{"compound": "near-interfacial V_O defect containing 2 added F atoms, a-Al₂O₃ on a-SiO₂", "system": "z = 1.2 Å into amorphous Al₂O₃, with z = 0 at interface 1", "method": "HSE06", "remark": "one site in one model; includes a wider rearrangement of the stack; not checked against measurements", "Eb (positive = bound) vs. 2 isolated interstitial F atoms 5.1 Å into a-Al₂O₃, EF at the CBM of a-Al₂O₃ [eV]": -0.60}